[rVV10] C5H13Cl3N2Cd in No. 4, on the lattice of C5H13Cl3N2Zn (remark: doubtful): hole mass (harmonic mean over directions) = 2.708 m_e
[DFT-LDA] YNi4GaAl2 in No. 166: formation energy = -0.54 eV per atom
[r2SCAN meta-GGA] Zr2VCu3 in P4/mmm: density = 7.532 g/cm³, mean distance to the nearest neighbour = 2.679 Å
[r2SCAN meta-GGA] K2S5 in No. 12: electron effective mass = 1.06 electron masses